Q: What does PET-MAD-S 1.6 (machine-learned potential) give for YIn2AlSb4 (I4/mmm)?
A: The elastic constant C44 is 9.42 GPa, the Poisson's ratio (Hill average) is 0.346, the longitudinal speed of sound in a polycrystal is 3.769 km/s, the transverse speed of sound in a polycrystal is 1.829 km/s and the elastic Debye temperature is 201.7 K.

Q: What does PET-OMat-S (machine-learned potential) give for Bi2 Ce1 Ni2 Sc1 (P-4m2, tetragonal)?
A: The elastic constant C44 is 32.13 GPa, the Poisson's ratio (Hill average) is 0.274, the longitudinal speed of sound in a polycrystal is 3.912 km/s, the transverse speed of sound in a polycrystal is 2.184 km/s and the elastic Debye temperature is 257.1 K.

Q: What does SevenNet-l3i5 (machine-learned potential) give for Ca2Ni3Ga (R-3m)?
A: The elastic constant C44 is 32.35 GPa, the Poisson's ratio (Hill average) is 0.312, the longitudinal speed of sound in a polycrystal is 4.967 km/s, the transverse speed of sound in a polycrystal is 2.597 km/s and the elastic Debye temperature is 341.3 K.

Q: What does PET-MAD-S 1.6 (machine-learned potential) give for Ti6Ge2Pt (P-62m)?
A: The elastic constant C44 is 83.08 GPa, the Poisson's ratio (Hill average) is 0.293, the longitudinal speed of sound in a polycrystal is 5.526 km/s, the transverse speed of sound in a polycrystal is 2.991 km/s and the elastic Debye temperature is 390.3 K.

Q: What does HSE06 give for Mo3 Ru5 (P4/mmm, tetragonal) (remark: doubtful: the cell is unstable against strain in DFT)?
A: The elastic constant C44 is 126.8 GPa and the Poisson's ratio (Hill average) is 0.402.

Task: estimate the SevenNet-l3i5 (machine-learned potential) result for Ca1 La1 Zn1 (I4mm, tetragonal).
Answer: elastic constant C44 11.64 GPa, Poisson's ratio (Hill average) 0.304, longitudinal speed of sound in a polycrystal 2.854 km/s, transverse speed of sound in a polycrystal 1.516 km/s and elastic Debye temperature 160.7 K

Q: What does r²SCAN give for Bi1 H1 K1 Tl1 (P3m1, trigonal)?
A: The elastic constant C44 is 10.32 GPa, the Poisson's ratio (Hill average) is 0.254, the longitudinal speed of sound in a polycrystal is 2.271 km/s, the transverse speed of sound in a polycrystal is 1.304 km/s and the elastic Debye temperature is 138.7 K.

Q: What does PET-OMAD-S (machine-learned potential) give for As2 B7 P1 Sb4 (R3m, rhombohedral)?
A: The elastic constant C44 is 73.21 GPa, the Poisson's ratio (Hill average) is 0.212, the Vickers hardness (empirical estimate) is 12.42 GPa, the longitudinal speed of sound in a polycrystal is 6.325 km/s, the transverse speed of sound in a polycrystal is 3.824 km/s and the elastic Debye temperature is 502.9 K.

Q: What does SevenNet-0 (machine-learned potential) give for HfTi4N5 (I4/mmm)?
A: The elastic constant C44 is 82.73 GPa, the Poisson's ratio (Hill average) is 0.310, the longitudinal speed of sound in a polycrystal is 8.059 km/s, the transverse speed of sound in a polycrystal is 4.230 km/s and the elastic Debye temperature is 651.2 K.

Q: What does PET-OMat-S (machine-learned potential) give for Mn1 Pd3 (P63/mmc, hexagonal)?
A: The elastic constant C44 is 43.91 GPa, the Poisson's ratio (Hill average) is 0.343, the longitudinal speed of sound in a polycrystal is 4.583 km/s, the transverse speed of sound in a polycrystal is 2.238 km/s and the elastic Debye temperature is 302.5 K.

Task: estimate the r²SCAN result for LiYRhSb (F-43m).
Answer: elastic constant C44 65.25 GPa, Poisson's ratio (Hill average) 0.279, longitudinal speed of sound in a polycrystal 4.887 km/s, transverse speed of sound in a polycrystal 2.707 km/s and elastic Debye temperature 341.7 K

Q: What does rigid-ion Morse (force field) give for 9R-barium germanate (R-3m, rhombohedral)?
A: The elastic constant C44 is 53.36 GPa, the Poisson's ratio (Hill average) is 0.276, the longitudinal speed of sound in a polycrystal is 5.869 km/s, the transverse speed of sound in a polycrystal is 3.264 km/s and the elastic Debye temperature is 458.3 K.